Simulation summary

1. rhodium thermal ALD on the Rh(111) surface by alternating RhCl3 and CH3OH pulses, doses: 10 Pa for 2 s then 100 Pa for 10 s, with 5 s purges: a mean-field microkinetic model on rev-vdW-DF2 (worse than guessing on published processes) (remark: this model missed its lab check; no growth of Rh; that may be false, as this functional puts deposition too far uphill; growth may be false, as a reactant would probably just condense) net Rh GPC at 100 °C 0.00 atoms/nm², net Rh GPC at 200 °C 0.036 atoms/nm²
2. thermal ALD of RhSi on Si-terminated MnP-type RhSi(011) (axes b < a < c) from Rh(acac)(CO)2, then SiH3N(CH3)2, doses: 10 Pa for 2 s then 100 Pa for 10 s, with 5 s purges, acac: acetylacetonate: a mean-field microkinetic model on optB88-vdW//rev-vdW-DF2 (worse than guessing on published processes) (remark: this model missed its lab check; growth from the precursor alone may be false; the precursor already loosens a ligand as it lands; the model has no sink for the precursor's carbon, so any that stays limits growth; saturation is unsure, as dense layers rebuild the surface; no growth of RhSi, with solid SiO2 favoured; that may be false, as this functional puts deposition too far uphill) net Rh GPC at 200 °C 0.00 atoms/nm², net Si GPC at 200 °C 0.00 atoms/nm², net Rh GPC at 300 °C 0.00 atoms/nm², net Si GPC at 300 °C 0.00 atoms/nm², net Rh GPC at 400 °C 0.00 atoms/nm², net Si GPC at 400 °C 0.00 atoms/nm²